Calculations on InGaZnO4 (R3m) with W on 6.25% of the Ga sites (7.7×10²⁰ cm⁻³) (crystal with Ga and Zn in separate layers, periodic array of neutral dopants, at the undoped r2SCAN lattice, site symmetry 3m, no spin-orbit coupling) with TASK on r²SCAN geometries (remark: not checked against measurements; another form is close in energy, and other methods may prefer it) yield a calculated mean energy of the majority-spin impurity band in the gap (above the valence band edge) of 2.37 eV, a calculated bottom of the majority-spin impurity band in the gap (above the valence band edge) of 2.36 eV, a calculated top of the majority-spin impurity band in the gap (above the valence band edge) of 2.37 eV, a filling of the majority-spin impurity band in the gap of 100 %, a share on W of the majority-spin impurity band in the gap of 71 % and a share on W's neighbors of the majority-spin impurity band in the gap of 20 %.
Calculations on an N vacancy with added F near the interface of SiO2 on the polar faces of GaN (5.9 Å into the GaN from interface 2, the N face, (000-1), of GaN against SiO2) with DFT-HSE06 (remark: one site in one model; this method missed its lab check) yield a transition level above valence band of GaN (+2/0) of 2.69 eV.
With r²SCAN molecular dynamics, we obtain for the recoil ejection of F from the surface of H-terminated Si₀.₅Ge₀.₅(100)-(2×1), one H per dimer atom, with F replacing H at 6.5 nm⁻² (outermost F coordinated to 1 Si of the surface, one run after a 4.745 eV kick straight out along the normal, lateral cell area 1.22 nm², 0 K) (remark: may be off, as the trajectory didn't conserve energy well) an angle of its flight from the normal (as the F3Si comes clear) of 24 degrees, a kinetic energy of its lateral motion (as the F3Si comes clear) of 0.04 eV, a kinetic energy of its rotation and vibration (as the F3Si comes clear) of 0.69 eV, a kinetic energy of the slab (as the F3Si comes clear) of 0.09 eV and a largest displacement in the slab (as the F3Si comes clear) of 0.23 Å.
With r²SCAN ΔSCF on r²SCAN+rVV10 geometries, we obtain for an O atom (bonded to C, and to Hf of the surface; O-C 1.27 Å, O-surface Hf 2.26 Å) of intact adsorbed Co(CO)3(NO) on hydroxylated monoclinic HfO2(-111), with 2.3 terminal OH and 2.3 bridging OH per nm² (coverage 0.76 per nm²) (remark: its lab check passed, but had no case like this; a bond of the surface opens) a core-level O 1s binding energy (from the vacuum level of the adsorbate-free surface, calibrated to one measured line) of 536.59 eV, a core-level O 1s binding-energy shift (relative to the substrate's own line) of 1.38 eV, an initial-state part of the O 1s shift (relative to the substrate's own line) of 0.81 eV and a final-state (screening) part of the O 1s shift (relative to the substrate's own line) of 0.57 eV.
With rev-vdW-DF2 on r²SCAN+rVV10 geometries, we obtain for one Pt atom on free-standing pristine monolayer 1H-WSe₂, at 6% biaxial tension (remark: not checked against measurements) a barrier to pass through the sheet from its deepest site of 1.09 eV.
With r²SCAN+rVV10 with HSE06 band edges, we obtain for a substitutional chlorine impurity at the sulfur site in stibnite S₃Sb₂ (space group Pnma) (at the 4c position, 3 × Sb at ⟨d⟩ = 2.75 Å) (remark: this method missed its lab check on levels) a zero phonon line (hole capture at charge -1) of 1.11 eV, a relaxation energy (hole capture at charge -1) of 0.71 eV and a classical barrier to nonradiative capture (hole capture at charge -1) of 0.06 eV.
With r²SCAN ΔSCF, we obtain for Ga on Zr's site next to interstitial F in monoclinic ZrO2 (space group P21/c) (charge -2, on the O site with 3 Zr at 2.05 to 2.16 Å, atom: Ga with 5 O at 1.91 to 2.30 Å, part of the defect) (remark: such values missed their lab check, which had only other elements) a core-level Ga 2p binding-energy shift (relative to Ga on Zr's site at charge -1) of 0.03 eV, an initial-state part of the Ga 2p shift (relative to Ga on Zr's site at charge -1) of 0.04 eV and a final-state (screening) part of the Ga 2p shift (relative to Ga on Zr's site at charge -1) of -0.01 eV.
Calculations on In/Lu co-substituted AlN in the layered hexagonal phase, kept flat, with cation-site fractions of 4.17% and 4.17%, respectively (zero external stress, random alloy modelled by one Al₄₄In₂Lu₂N₄₈ SQS) with HSE06 on r²SCAN+rVV10 geometries (remark: not checked against measurements) yield an energy relative to the wurtzite phase of 231.9 meV per formula unit.
With TASK, we obtain for an As vacancy near the interface of HfO2 on Ga-terminated GaAs(001) (1.8 Å into the GaAs from interface 1, the upper cation-terminated (001) face of GaAs against HfO2, at a site bonded to 4 Ga) (remark: one site in one model; shallow levels aren't counted; the defect moves or rebonds away from this site) a stable charge with the Fermi level at the VBM of GaAs of 1 e and a stable charge with the Fermi level at the CBM of GaAs of -3 e.
With rev-vdW-DF2//r²SCAN+rVV10, we obtain for the removal of one surface atom as WO2Cl2(g) on initially bare monoclinic WO3(001), after adsorbing 3.7 HCl per nm² (1.08 nm² cell) (remark: not checked against measurements; an upper bound) a removal energy (at the easiest site found, with any ligands taken from the surface) of 3.47 eV.
Calculations on an interstitial fluorine atom in alpha-quartz O₂Si (net magnetization 0 μB (q = +1), 1 μB (q = 0), metastable geometry for q = +1) with HISS (remark: the same atoms are lower as another defect; such values missed their lab check) yield a relaxation energy (charge 0, from the geometry of charge +1) of 6.08 eV.
With r²SCAN on HSE06 geometries, we obtain for a substitutional cadmium impurity at the indium site in bixbyite In₂O₃ (space group Ia3̄) (charge 0, spin 1/2, on the In site with 6 O at a mean 2.19 Å, about C2 symmetry, nucleus: O with 1 Cd at 2.14 Å and 3 In at 2.19 to 2.24 Å, with the most spin, mean of 2 alike) a quadrupole coupling eQVzz/h of ¹⁷O of -4.19 MHz and a net spin on the atom (in its Voronoi cell) of 0.214 electrons.
Calculations on gaseous SiHF (name: fluorosilylene) with binary-encounter-Bethe (BEB) theory on G0W0 levels//ωB97X-D3(BJ) (remark: not checked against measurements) yield an electron energy at the peak of the ionization cross section of 74 eV.
Calculations on a C atom (bonded to 2 H, C and Si) of intact adsorbed Si(nPr)(OMe)3 on pristine Ru(0001) (adsorbed at an areal density of 0.63/nm²) with r²SCAN ΔSCF on r²SCAN+rVV10 geometries (remark: not checked against measurements) yield a core-level C 1s binding-energy shift (relative to C bonded to 2 H, C and Si in gaseous Si(nPr)(OMe)3, after adding the adsorbate-free surface's work function) of -0.42 eV, an initial-state part of the C 1s shift (relative to C bonded to 2 H, C and Si in gaseous Si(nPr)(OMe)3, after adding the adsorbate-free surface's work function) of 1.71 eV and a final-state (screening) part of the C 1s shift (relative to C bonded to 2 H, C and Si in gaseous Si(nPr)(OMe)3, after adding the adsorbate-free surface's work function) of -2.13 eV.
Calculations on one H2O molecule in a-Y₂Si₂O₇ with transition-state theory on PBE0-D3(BJ) on r²SCAN+rVV10 geometries (remark: not checked against measurements; a learned potential made the glass; for the intact gas, which may also react with the glass; uncertain by an order of magnitude or more; a real film may be far more permeable; in some cells the gas reacts beyond the saddle, or a lower path may be missing, or what the saddle joins is unconfirmed, or the barrier is only a lower bound for its path, or one of the path's saddles is unconfirmed, so the barrier may be too low, or the top is approximate, as no saddle converged) yield a log10 of the permeability in mol/(m s Pa) (dilute gas, 200 °C, median over 5 cells) of -29.3, a log10 of the permeability in mol/(m s Pa) (dilute gas, 400 °C, median over 5 cells) of -25.3 and a log10 of the permeability in mol/(m s Pa) (dilute gas, 900 °C, median over 5 cells) of -21.2.
Calculations on the reaction Cu(en)* + Cl* → Cu vacancy + CuCl(en)(g) (en = ethylenediamine) at a top Cu atom (originally bonded to 3 Cl) on (110) facet of CuCl (1.60 nm² supercell) with rev-vdW-DF2//r²SCAN+rVV10 (remark: not checked against measurements; the whole slab distorted, so it may not be the real surface) yield a desorption energy of the etch product of 2.26 eV.